First-principles data

crystal	symmetry	case	functional	remark	result
C	No. 227	interstitial fluorine, uncharged, spin moment 1 μB per defect, 1e20 defects per cm³	PBEsol (partly with r²SCAN force constants) + T-matrix and Boltzmann transport	the same calculation in r2SCAN missed its lab check; leaves out scattering by the defect's spin or reorientation; from a small supercell, whose images affect the defect strongly; rough, as an atom is too loosely held to be harmonic	lattice thermal conductivity at 300 K (free paths limited by boundaries to 20 nm) 67.8 W/(m K); lattice thermal conductivity at 300 K (free paths limited by boundaries to 100 nm) 205 W/(m K); lattice thermal conductivity at 300 K (free paths limited by boundaries to 1000 nm) 485 W/(m K)
zinc-blende GeSi	-	niobium substitutional on germanium, ordered model, q = -1, spin moment 2 μB, without phonon-carrier scattering	HSE06 (partly with r²SCAN force constants) + T-matrix and Boltzmann transport	the same calculation in r2SCAN missed its lab check on dopants that give free carriers; leaves out scattering by the defect's spin or reorientation; from a small supercell, whose images affect the defect strongly; the real, disordered material conducts heat much less well	lattice thermal conductivity at 300 K (1e17 defects/cm³) 132 W/(m K); lattice thermal conductivity at 300 K (1e18 defects/cm³) 127 W/(m K); lattice thermal conductivity at 300 K (1e19 defects/cm³) 100 W/(m K); lattice thermal conductivity at 300 K (1e20 defects/cm³) 50.1 W/(m K); lattice thermal conductivity at 300 K (1e21 defects/cm³) 18.0 W/(m K)
diamond cubic Si	No. 227	interstitial carbon, neutral charge state, defect density 1×10²⁰ cm⁻³	PBEsol (partly with r²SCAN force constants) + T-matrix and Boltzmann transport	the same calculation in r2SCAN missed its lab check; rough, as its electronic state depends on the k-points; rough, as it relaxed to another structure than r2SCAN's; that move may be an artifact of one k-point; rough, as its distortion may be an artifact of one k-point	lattice thermal conductivity at 300 K (free paths limited by boundaries to 20 nm) 11.1 W/(m K); lattice thermal conductivity at 300 K (free paths limited by boundaries to 100 nm) 19.0 W/(m K); lattice thermal conductivity at 300 K (free paths limited by boundaries to 1000 nm) 26.2 W/(m K)
c-BN	-	cobalt substitutional on boron, charge state -1, 3 unpaired electrons, free-carrier scattering neglected, defect concentration 1 × 10²⁰ cm⁻³	PBEsol (partly with r²SCAN force constants) + T-matrix and Boltzmann transport	the same calculation in r2SCAN missed its lab check on dopants that give free carriers; leaves out scattering by the defect's spin or reorientation	lattice thermal conductivity at 300 K (with only the defect's mass change) 384 W/(m K)
wurtzite AlN	No. 186	interstitial carbon, charge state +2, free-carrier scattering neglected, defect concentration 1 × 10²⁰ cm⁻³, directionally averaged	PBEsol (partly with r²SCAN force constants) + T-matrix and Boltzmann transport	the same calculation in r2SCAN missed its lab check on dopants that give free carriers; the defect's scattering is probably a little low; from a small supercell, whose images affect the defect strongly	lattice thermal conductivity at 300 K (free paths limited by boundaries to 20 nm) 24.6 W/(m K); lattice thermal conductivity at 300 K (free paths limited by boundaries to 100 nm) 45.2 W/(m K); lattice thermal conductivity at 300 K (free paths limited by boundaries to 1000 nm) 70.7 W/(m K)
monoclinic HfO2	-	oxygen vacancies, threefold O site, neutral, 1e20 defects/cm³, axes a < b < c	HSE06 (partly with r²SCAN force constants) + T-matrix and Boltzmann transport	the same calculation in r2SCAN missed its lab check; the host's anharmonic force constants fit less well than usual; a lower structure may have been missed; this charge state may not be the stable one	lattice thermal conductivity at 300 K (along a) 12.0 W/(m K); lattice thermal conductivity at 300 K (along b) 12.4 W/(m K); lattice thermal conductivity at 300 K (perpendicular to a and b) 10.2 W/(m K)
alpha-GaN	-	barium substitutional on gallium, q = -1, w/o free-carrier scattering, directional avg.	r²SCAN + T-matrix and Boltzmann transport	this method missed its lab check on dopants that give free carriers; the defect's scattering is probably a little low; rough, as it's largely extrapolated to long waves	lattice thermal conductivity at 300 K (1e21 defects/cm³) 24.2 W/(m K)
ZnInGaO4	R3m	Al on In's site, ordered model, neutral, averaged over directions	HSE06 (partly with r²SCAN force constants) + T-matrix and Boltzmann transport	the same calculation in r2SCAN missed its lab check; the real, disordered material conducts heat much less well	lattice thermal conductivity at 300 K (1e17 defects/cm³) 25.4 W/(m K); lattice thermal conductivity at 300 K (1e18 defects/cm³) 25.4 W/(m K); lattice thermal conductivity at 300 K (1e19 defects/cm³) 25.2 W/(m K); lattice thermal conductivity at 300 K (1e20 defects/cm³) 23.5 W/(m K); lattice thermal conductivity at 300 K (1e21 defects/cm³) 16.4 W/(m K)
3C-SiC	-	potassium substitutional on carbon, [defect] = 1×10²⁰ cm⁻³, q = +3, ignoring scattering from mobile carriers	HSE06 (partly with r²SCAN force constants) + T-matrix and Boltzmann transport	the same calculation in r2SCAN missed its lab check on dopants that give free carriers; the defect's scattering is probably a little low; may not be converged in the phonon mesh; from a small supercell, whose images affect the defect strongly	lattice thermal conductivity at 300 K (free paths limited by boundaries to 20 nm) 28.5 W/(m K); lattice thermal conductivity at 300 K (free paths limited by boundaries to 100 nm) 61.1 W/(m K); lattice thermal conductivity at 300 K (free paths limited by boundaries to 1000 nm) 101 W/(m K)
sapphire (Al2O3)	-	phosphorus substitutional on aluminum, q = -2, P relaxed off-site, no electron–phonon scattering, defect density 1e20 cm⁻³, isotropic average	r²SCAN + T-matrix and Boltzmann transport	this method missed its lab check on dopants that give free carriers	lattice thermal conductivity at 300 K (with only the defect's mass change) 39.4 W/(m K)
zinc-blende GaAs	-	germanium substitutional on gallium, [defect] = 1×10²⁰ cm⁻³, q = +1, ignoring scattering from mobile carriers	PBEsol (partly with r²SCAN force constants) + T-matrix and Boltzmann transport	the same calculation in r2SCAN missed its lab check on dopants that give free carriers; the defect's scattering is probably a little low	lattice thermal conductivity at 300 K (with only the defect's force-constant change) 34.1 W/(m K)
bixbyite In2O3	No. 206	iron substitutional on indium, S6-symmetric In site, charge +2, 3 unpaired electrons, no free-carrier scattering	PBEsol (partly with r²SCAN force constants) + T-matrix and Boltzmann transport	the same calculation in r2SCAN missed its lab check on dopants that give free carriers; the defect's scattering is probably a little low; leaves out scattering by the defect's spin or reorientation; the change in the bonds probably reaches beyond the atoms calculated	lattice thermal conductivity at 300 K (1e17 defects/cm³) 12.8 W/(m K); lattice thermal conductivity at 300 K (1e18 defects/cm³) 12.8 W/(m K); lattice thermal conductivity at 300 K (1e19 defects/cm³) 12.6 W/(m K); lattice thermal conductivity at 300 K (1e20 defects/cm³) 11.3 W/(m K); lattice thermal conductivity at 300 K (1e21 defects/cm³) 7.36 W/(m K)
cubic BAs	F-43m	interstitial Na, charge +1, no free-carrier scattering, 1e20 defects/cm³	PBEsol (partly with r²SCAN force constants) + T-matrix and Boltzmann transport	the same calculation in r2SCAN missed its lab check on dopants that give free carriers	lattice thermal conductivity at 300 K (with only the defect's force-constant change, as if it had no mass) 182 W/(m K)
zinc-blende InP	F-43m	interstitial Mg, charge +2, no free-carrier scattering, 1e20 defects/cm³	r²SCAN + T-matrix and Boltzmann transport	this method missed its lab check on dopants that give free carriers; the defect's scattering is probably a little low	lattice thermal conductivity at 300 K (with only the defect's force-constant change, as if it had no mass) 31.9 W/(m K)
MgO	No. 225	arsenic substitutional on oxygen, [defect] = 1×10²⁰ cm⁻³, q = -1, ignoring scattering from mobile carriers	PBEsol (partly with r²SCAN force constants) + T-matrix and Boltzmann transport	the same calculation in r2SCAN missed its lab check on dopants that give free carriers; the defect's scattering is probably a little low	lattice thermal conductivity at 300 K (free paths limited by boundaries to 20 nm) 14.3 W/(m K); lattice thermal conductivity at 300 K (free paths limited by boundaries to 100 nm) 21.0 W/(m K); lattice thermal conductivity at 300 K (free paths limited by boundaries to 1000 nm) 27.7 W/(m K)
zinc-blende AlP	No. 216	arsenic substitutional on aluminum, charge-neutral	PBEsol (partly with r²SCAN force constants) + T-matrix and Boltzmann transport	the same calculation in r2SCAN missed its lab check; from a small supercell, whose images affect the defect strongly	lattice thermal conductivity at 300 K (1e17 defects/cm³) 82.2 W/(m K); lattice thermal conductivity at 300 K (1e18 defects/cm³) 78.4 W/(m K); lattice thermal conductivity at 300 K (1e19 defects/cm³) 62.2 W/(m K); lattice thermal conductivity at 300 K (1e20 defects/cm³) 33.7 W/(m K); lattice thermal conductivity at 300 K (1e21 defects/cm³) 11.2 W/(m K)
zinc-blende BP	F-43m	Si on P's site, charge -1, no free-carrier scattering, 1e20 defects/cm³	HSE06 (partly with r²SCAN force constants) + T-matrix and Boltzmann transport	the same calculation in r2SCAN missed its lab check on dopants that give free carriers; the change in the bonds probably reaches beyond the atoms calculated	lattice thermal conductivity at 300 K (with only the defect's mass change) 528 W/(m K); lattice thermal conductivity at 300 K (with only the defect's force-constant change) 483 W/(m K)
cubic GaSb	-	aluminum substitutional on gallium, charge-neutral	HSE06 (partly with r²SCAN force constants) + T-matrix and Boltzmann transport	the same calculation in r2SCAN missed its lab check	lattice thermal conductivity at 300 K (1e17 defects/cm³) 40.8 W/(m K); lattice thermal conductivity at 300 K (1e18 defects/cm³) 40.8 W/(m K); lattice thermal conductivity at 300 K (1e19 defects/cm³) 40.3 W/(m K); lattice thermal conductivity at 300 K (1e20 defects/cm³) 36.6 W/(m K); lattice thermal conductivity at 300 K (1e21 defects/cm³) 22.5 W/(m K)
beta-Si3N4	-	germanium substitutional on silicon, 1E20 defects/cm3 of charge -2, Ge shifted off its lattice site (interstitial-like, adjacent vacancy), no phonon scattering by carriers, direction-averaged	PBEsol (partly with r²SCAN force constants) + T-matrix and Boltzmann transport	the same calculation in r2SCAN missed its lab check on dopants that give free carriers; the defect's scattering is probably a little low; may not be converged in the phonon mesh; this method makes the pure crystal's conductivity far too high	lattice thermal conductivity at 300 K (with only the defect's force-constant change) 82.3 W/(m K)
zinc-blende GaP	F-43m	B on Ga's site, neutral, 1e20 defects/cm³	HSE06 (partly with r²SCAN force constants) + T-matrix and Boltzmann transport	the same calculation in r2SCAN missed its lab check	lattice thermal conductivity at 300 K (with only the defect's mass change) 75.3 W/(m K); lattice thermal conductivity at 300 K (with only the defect's force-constant change) 79.9 W/(m K)
B4 ZnO	-	sodium substitutional on zinc, [defect] = 1×10²⁰ cm⁻³, q = -1, ignoring scattering from mobile carriers	HSE06 (partly with r²SCAN force constants) + T-matrix and Boltzmann transport	the same calculation in r2SCAN missed its lab check on dopants that give free carriers; the defect's scattering is probably a little low	lattice thermal conductivity at 300 K (perpendicular to c) 44.8 W/(m K); lattice thermal conductivity at 300 K (along c) 45.7 W/(m K)
wurtzite InN	P63mc	vacancy on N's site, charge +3, no free-carrier scattering, 1e20 defects/cm³	r²SCAN + T-matrix and Boltzmann transport	this method missed its lab check on dopants that give free carriers; the defect's scattering is probably a little low; a lower structure may have been missed; this charge state may not be the stable one	lattice thermal conductivity at 300 K (perpendicular to c) 38.7 W/(m K); lattice thermal conductivity at 300 K (along c) 41.7 W/(m K)